Calculated properties

## an N vacancy near the interface of Al2O3 on Al0.25Ga0.75N(0001), 1.5 Å into the Al0.25Ga0.75N from interface 1, the Ga face, (0001), of Al0.25Ga0.75N against Al2O3, at a site bonded to 1 Al + 3 Ga
HSE06 results
remark: one site in one model; one charge is only metastable; the defect moves or rebonds away from this site; this method missed its lab check; includes rebonding
defect level above the Al₀.₂₅Ga₀.₇₅N VBM for a change of charge from 0 to +1 with atoms frozen in the initial-state geometry: 2.21 eV
E_relax after vertical transition (0 → +1): 1.96 eV
mass-weighted distortion ΔQ (+1/0): 14.5 amu^½ Å